Relaxed structures from a DFT study of Mg on B's site next to O on N's site in BN (F-43m)

They can include metastable forms, forms that only their symmetry keeps from distorting, and reference structures, such as a clean host or a free molecule. Many lattices were held, and may come from another functional. Learned potentials proposed many of the starting structures, and made any amorphous part.

A supercell with the defect (107 B, 1 Mg, 107 N and 1 O atoms), relaxed in r2SCAN:
216
Lattice="0 10.8294 0 -10.8294 0 0 0 0 10.8294" pbc="T T T"
B -8.991 1.825 0.041
B -5.418 1.807 0.002
B -1.875 1.875 0.015
B -7.206 3.623 0.005
B -3.628 3.628 0.001
B -9.023 5.415 -0.001
B -5.415 5.415 0.001
B -1.807 5.418 0.001
B -10.827 7.22 0.001
B -3.622 7.206 0.005
B -5.415 9.023 -0.001
B -1.825 8.991 0.041
B -7.219 10.827 0.001
N -6.314 0.905 0.905
N -2.703 0.903 0.89
N -8.087 2.743 0.906
N -4.514 2.711 0.904
N -0.904 2.703 0.89
N -9.927 4.511 0.902
N -6.31 4.52 0.904
N -2.711 4.514 0.904
N -8.12 6.314 0.902
N -4.52 6.309 0.904
N -0.905 6.313 0.905
N -9.93 8.118 0.899
N -6.314 8.119 0.902
N -2.743 8.087 0.906
N -8.119 9.93 0.899
N -4.511 9.927 0.902
N -9.785 1.048 1.044
N -1.049 9.785 1.044
B -8.999 0.033 1.83
B -5.415 0 1.806
B -10.788 1.826 1.838
B -7.207 1.813 1.815
B -3.614 1.808 1.809
B -9.015 3.622 1.814
B -5.414 3.614 1.809
B -1.808 3.614 1.809
B -7.218 5.418 1.807
B -3.614 5.414 1.809
B 0 5.415 1.806
B -9.027 7.222 1.802
B -5.418 7.218 1.807
B -1.813 7.207 1.815
B -7.222 9.027 1.802
B -3.622 9.015 1.814
B -0.033 9 1.83
B -1.825 10.788 1.838
N -8.088 0.908 2.742
N -4.512 0.904 2.709
N -0.899 0.899 2.712
N -9.923 2.743 2.742
N -6.309 2.714 2.714
N -2.707 2.707 2.707
N -8.117 4.519 2.713
N -4.512 4.512 2.71
N -0.904 4.512 2.709
N -9.927 6.314 2.71
N -6.318 6.317 2.709
N -2.714 6.309 2.714
N -8.123 8.123 2.706
N -4.519 8.116 2.713
N -0.908 8.087 2.742
N -9.93 9.93 2.711
N -6.314 9.927 2.71
N -2.743 9.923 2.742
B -7.207 0.005 3.622
B -9.014 1.814 3.622
B -5.412 1.808 3.613
B -1.802 1.802 3.609
B -10.824 3.623 3.623
B -7.216 3.614 3.613
B -3.61 3.61 3.611
B -9.022 5.418 3.611
B -5.415 5.416 3.611
B -1.807 5.412 3.613
B -7.221 7.221 3.608
B -3.614 7.216 3.613
B -0.005 7.207 3.622
B -9.027 9.027 3.607
B -5.418 9.022 3.611
B -1.813 9.014 3.623
B -10.828 10.828 3.61
B -3.623 10.824 3.623
N -9.925 0.905 4.516
N -6.309 0.904 4.521
N -2.71 0.903 4.515
N -8.116 2.714 4.52
N -4.511 2.709 4.513
N -0.903 2.71 4.515
N -9.926 4.52 4.52
N -6.315 4.514 4.514
N -2.709 4.511 4.513
N -8.12 6.318 4.512
N -4.514 6.315 4.514
N -0.904 6.309 4.521
N -9.927 8.12 4.515
N -6.318 8.12 4.512
N -2.714 8.115 4.52
N -8.12 9.927 4.515
N -4.52 9.925 4.52
N -0.905 9.924 4.516
B -9.023 0.001 5.414
B -10.827 1.807 5.411
B -7.216 1.808 5.417
B -3.612 1.805 5.411
B -9.02 3.614 5.415
B -5.414 3.611 5.415
B -1.805 3.612 5.411
B -10.828 5.415 5.414
B -7.218 5.416 5.414
B -3.611 5.414 5.415
B -9.022 7.218 5.411
B -5.415 7.218 5.414
B -1.807 7.216 5.417
B -7.218 9.023 5.411
B -3.614 9.02 5.415
B 0 9.023 5.414
B -5.415 10.828 5.414
B -1.807 10.828 5.411
N -8.121 0.904 6.317
N -4.517 0.903 6.312
N -0.905 0.905 6.313
N -9.925 2.711 6.315
N -6.316 2.709 6.318
N -2.711 2.711 6.314
N -8.119 4.512 6.317
N -4.512 4.512 6.317
N -0.903 4.517 6.312
N -9.926 6.309 6.309
N -6.315 6.315 6.316
N -2.709 6.316 6.319
N -8.117 8.117 6.31
N -4.512 8.119 6.317
N -0.904 8.121 6.317
N -9.927 9.927 6.318
N -6.31 9.925 6.309
N -2.711 9.925 6.315
B -0.002 0.002 7.213
B -9.02 1.808 7.216
B -5.418 1.805 7.217
B -1.811 1.811 7.198
B -10.827 3.628 7.201
B -7.218 3.61 7.219
B -3.612 3.613 7.217
B -9.02 5.414 7.215
B -5.414 5.414 7.218
B -1.805 5.418 7.217
B -10.824 7.206 7.206
B -7.216 7.216 7.215
B -3.61 7.218 7.219
B -9.015 9.015 7.207
B -5.414 9.02 7.215
B -1.808 9.02 7.216
B -7.206 10.824 7.206
B -3.628 10.828 7.201
N -9.939 0.903 8.126
N -6.314 0.903 8.119
N -2.734 0.905 8.096
N -8.122 2.707 8.123
N -4.516 2.71 8.119
N -0.905 2.734 8.095
N -9.925 4.514 8.118
N -6.316 4.511 8.12
N -2.711 4.516 8.118
N -8.116 6.309 8.115
N -4.511 6.316 8.12
N -0.903 6.314 8.119
N -9.923 8.087 8.086
N -6.309 8.115 8.116
N -2.707 8.122 8.123
N -8.087 9.923 8.086
N -4.514 9.925 8.118
N -0.904 9.939 8.126
B -7.219 1.802 9.027
B -3.631 1.811 9.018
B -10.814 1.876 8.953
B -9.02 3.614 9.021
B -5.418 3.612 9.024
B -1.811 3.631 9.018
B -10.827 5.419 9.022
B -7.216 5.412 9.022
B -3.612 5.418 9.024
B -9.014 7.207 9.015
B -5.412 7.216 9.022
B -1.802 7.22 9.027
B -10.788 8.991 9.004
B -7.206 9.014 9.016
B -3.613 9.02 9.021
B -8.991 10.788 9.004
B -5.418 10.827 9.022
B -1.875 10.814 8.954
O -1.058 1.058 9.772
N -9.785 9.785 9.78
N -8.117 0.899 9.93
N -4.516 0.905 9.924
N -9.939 2.703 9.925
N -6.314 2.71 9.926
N -2.734 2.734 9.924
N -8.121 4.512 9.925
N -4.517 4.517 9.926
N -0.905 4.516 9.924
N -9.924 6.313 9.924
N -6.309 6.309 9.925
N -2.71 6.314 9.926
N -8.088 8.087 9.921
N -4.512 8.12 9.925
N -0.899 8.117 9.93
N -6.314 9.924 9.924
N -2.703 9.939 9.926
B -3.616 0.002 10.827
Mg -0.014 0.014 10.815
B -0.002 3.616 10.827
B -7.207 7.207 10.824
B -8.999 8.999 10.796
